Computed values

Crystal & Case & Theory & Average Te-surface bond length for an adsorbed Te atom [Å] & Mean Te-host bond distance (Te in the surface layer) [Å] \\
\hline
clean Si(001)-2x1 with its in-plane lattice constant changed by −3.0% & reaction Te (adatom) + Si (top layer) → Te (top layer) + Si (adatom) (incorporation of an adatom), surface supercell of 2.22 nm² & r2SCAN+rVV10 & 2.52 & 2.62 \\